| Crystal | Symmetry | Case | Functional | Remark | Result |
|---|---|---|---|---|---|
| Mg$_2$MnI$_6$ | P-31m, No. 162 | freestanding sheet, N = 2 layers | HSE06 hybrid DFT | - | ionization energy 6.7 eV |
| LaPtGe2 | Cmcm | - | r2SCAN meta-GGA | - | volume 21 Å³/atom |
| LaMn2SiN | Cmcm | - | GGA-PBEsol | not the ground state | density of states within about 0.4 eV of the Fermi level 0.740 states/eV per atom; spin polarisation near the Fermi level -14.48 %; largest spin moment on one atom 1.161 μB |
| Ta$_3$Ti$_2$VC$_6$ | P-1, No. 2 | niobium-for-tantalum substitution (site 2 of 2), 1/6 substitution | HISS+SOC | - | density of states within about 0.4 eV of the Fermi level 0.263 states/eV per atom |
| LaNi$_2$Zn$_5$(010) surface | Immm, No. 71 | thickness t = 10.8 Å | BLYP | - | work function 2.7 eV |
| Y$_6$AsSe$_5$(010) surface | C2/m, No. 12 | thickness t = 12.1 Å | GGA-PBEsol | - | calculated band gap 0.0 eV |
| In$_2$Sn$_5$(100) surface | Immm, No. 71 | thickness t = 6.7 Å | HSEsol | - | work function 4.2 eV |
| MgZr$_3$N$_4$ | I4/mmm, No. 139 | arsenic-for-nitrogen substitution (next to 2 Mg and 4 Zr), 1/20 substitution | r²SCAN+SOC | doubtful: it includes the strain energy of another functional's geometry | substitution energy 4.4 eV |